First-principles data

At the DFT-r2SCAN level, Zr2AgGa2 in P4/mbm shows a mean interband ε″ (800–2500 nm) of 31. At the r2SCAN+rVV10 level, C30H22Co2N4O10 in P-1 shows an electron effective mass along an axis tilted 2 degrees from [101] of 0.80 m_0, an electron effective mass along an axis tilted 11 degrees from [10−1] of 4.8 m_0 and a m_e* (⊥ ac) of 45 m_0.